DFT results

crystal	case	method	remark	Bader net atomic charge (NAC) of Hf [e]	net Bader charge of all ligands [e]	outward movement of the Hf atom [Å]	minimum Hf-surface bond length [Å]	number of bonds still linking the Hf atom to the surface
Cl-terminated (-111) surface of monoclinic HfO$_2$ with 9.2 Cl atoms per nm²	top Hf atom (originally bonded to 4 O and 3 Cl) carrying 3 hfac (the surface has 3 Cl fewer), 1.31 nm² slab cell	r2SCAN+rVV10	a state may be metastable; crowded by its periodic images; includes the strain of a crowded layer	2.75	-2.11	4.34	2.44	1
bare monoclinic HfO2(-111)	top Hf atom (originally bonded to 6 O) carrying 1 acac (the surface has 1 H on its O atoms), 1.31 nm² cell	r2SCAN+rVV10	-	2.78	-0.71	0.11	2.11	6
HfF$_4$(100) facet	top Hf atom (originally bonded to 6 F) carrying 1 PEt3, 1.52 nm² slab cell	r2SCAN+rVV10	-	2.81	0.29	0.08	2.06	5
HfF$_4$(100) facet	top Hf atom (originally bonded to 6 F) carrying 3 H (the surface has 3 F fewer), 1.52 nm² slab cell	r2SCAN+rVV10	-	2.60	-1.65	-0.08	2.13	3